{"compound": "a-SiO2 slab carrying 1.4 free OH per nm² of surface", "system": "etch step (*O)SiF3 + HF(g) + H2O(g) → *OH + H2O(g) + SiF4(g) (HF breaking the last Si-O back bond, with H2O as the proton's relay; once the site has reacted with 2 HF), surface Si with pre-reaction bonds to F of 1.56, 1.57 and 1.58 Å and to O of 1.59 Å, of which the 1.59 Å one breaks, lateral cell area 1.45 nm²", "method": "rev-vdW-DF2//r2SCAN+rVV10", "remark": "not checked against measurements; one patch of a glass that a learned potential made; one site of one small amorphous model; the surface is metastable, as it has a lower form", "simultaneous adsorption energy of both reactant molecules (below zero when bound) [eV]": -1.88}